Calculations on Ga8As3PSb4 [R-3m] with DFT (PBEsol) yield an average DOS within approximately ±0.4 eV of the Fermi level of 0.430 states/eV per atom and a mixing energy relative to Ga2PSb and Ga2AsSb in the C2/m structure of 3.068 meV atom⁻¹. With hybrid DFT (HSE06), we obtain for Ti substituting for Nb (site 4 of 4) in TaNbN2 [P3m1] (25% Ti) an average DOS within approximately ±0.4 eV of the Fermi level of 0.171 states/eV per atom. Calculations on barium substituting for strontium in Sr4BiP2 [I-42d] (substitution level 1/16) with HISS yield an average DOS within approximately ±0.4 eV of the Fermi level of 0.597 states/eV per atom. Calculations on NbMnRu2 [C2/m] with DFT-LDA yield an average DOS within approximately ±0.4 eV of the Fermi level of 0.755 states/eV per atom, a spin polarisation of the electronic states near the Fermi level of 12.46 % and a largest on-site spin moment of 3.034 μ_B. Calculations on a neutral platinum-on-germanium antisite in Pt5PdGe2Si [Cm] (supercell of 27 atoms) with N12 yield an average DOS within approximately ±0.4 eV of the Fermi level of 0.408 states/eV per atom. Calculations on a neutral interstitial hydrogen atom in ScAgGa [P31m] (supercell of 27 atoms) with DFT-LDA yield an average DOS within approximately ±0.4 eV of the Fermi level of 0.491 states/eV per atom. With DFT (PBEsol), we obtain for CaLa2CSn [P2/m] an average DOS within approximately ±0.4 eV of the Fermi level of 0.362 states/eV per atom. With vdW-DF, we obtain for arsenic substituting for oxygen (next to 2 Cu) in Ba2CuO3 [Immm] (substitution level 1/15) an average DOS within approximately ±0.4 eV of the Fermi level of 0.207 states/eV per atom. Calculations on a neutral Ti vacancy in TiSi3TaC5 [P3m1] (40-atom cell) with SOGGA11 yield an average DOS within approximately ±0.4 eV of the Fermi level of 0.215 states/eV per atom. Calculations on ZrTi2Ni9 [C2/m] with SG4 yield an average DOS within approximately ±0.4 eV of the Fermi level of 0.326 states/eV per atom. With HISS, we obtain for La2Pt3HfGe4 [P-4m2] an average DOS within approximately ±0.4 eV of the Fermi level of 0.261 states/eV per atom. Calculations on CeC3O6H3 [R3m] with DFT (PBEsol) yield an average DOS within approximately ±0.4 eV of the Fermi level of 0.506 states/eV per atom, a spin polarisation of the electronic states near the Fermi level of 93.04 % and a largest on-site spin moment of 0.925 μ_B. With r2SCAN+D4, we obtain for tetragonal SrCuO2 an average DOS within approximately ±0.4 eV of the Fermi level of 0.185 states/eV per atom. With optB86b-vdW, we obtain for a neutral scandium-on-lanthanum antisite in Mg6LaSc [P4/mmm] (supercell of 32 atoms) an average DOS within approximately ±0.4 eV of the Fermi level of 0.581 states/eV per atom. Calculations on a neutral rhodium-site vacancy (4-fold site) in LaRh6Si3Sb [P-6m2] (supercell of 33 atoms) with HISS yield an average DOS within approximately ±0.4 eV of the Fermi level of 0.288 states/eV per atom. With HSEsol, we obtain for zinc substituting for nickel in MoPtNi4 [F-43m] (substitution level 1/16) an average DOS within approximately ±0.4 eV of the Fermi level of 0.531 states/eV per atom.